Simulation summary

Crystal & Case & Theory & Remark & Result \\
\hline
the aqueous cleavage of the Ga-N bond of Ga(OH)2(H2O)-NHGa(OH)2(H2O) (a cluster model of GaN) by HCl & 3 further explicit waters, etchant at 1 mol/L, its parts already together, a path on which the metal first binds the new group & r2SCAN-D4/SMD//B3LYP-D4 & this method missed its lab check; includes the metal's uptake of water; the metal may hold too few waters; forms with a further bridge, which can be much lower, were left out & Gibbs free energy of association of the separated reactants into the reactant complex at 25 °C -24.2 kJ/mol; Gibbs energy with respect to the infinitely separated reactants of the intermediate with the bond intact and a new group other than water coordinated to the metal at 25 °C -52.5 kJ/mol; ΔG_TS2 relative to the free reactants (Ga-N breaking, T = 25 °C) 1.7 kJ/mol; ΔG(separated reactants → product complex) at 25 °C -64.3 kJ/mol \\
acid hydrolysis of the Si–O bond in the SiO2 cluster model Si(OH)3-OSiH3 by aqueous H3O⁺ & 1 further explicit water, etchant at 1 mol/L, associative path & LC-ωPBE-D3(BJ)/SMD//B3LYP-D4 & this method missed its lab check; with so few waters the separated reactants lie too high, so the etchant seems too reactive & Gibbs free energy of association of the separated reactants into the reactant complex at 25 °C 24.2 kJ/mol; relative Gibbs energy of the intermediate adduct (25 °C, separated reactants taken as zero) 77.6 kJ/mol; ΔG(separated reactants → product complex) at 25 °C 51.2 kJ/mol \\